Calculated properties

crystal	case	functional	remark	result
hydroxylated anatase TiO₂(001) at a terminal OH coverage of 4.7 nm⁻²	F atom (bonded to Hf, and to Ti of the surface; one of 3 alike) of intact adsorbed HfF4, areal coverage of 0.78 per square nanometer	r2SCAN+rVV10	the real surface's full reconstruction is left out	bond distance R(F–Hf) 2.17 Å; F–Ti(surf) bond length 1.97 Å; vertical distance above the highest heavy atom of the adsorbate-free surface 0.3 Å
HfO₂ (amorphous, 6.7 surface F per nm²)	surface F atom (bonded to Hf; 1.8 Å below the adsorbate-free surface's top heavy atom) beside intact adsorbed H2S, areal coverage of 0.84 per square nanometer	r2SCAN+rVV10	one small patch, and a learned potential made the glass; the surface is metastable, as it has a lower form	bond distance R(F–Hf) 1.96 Å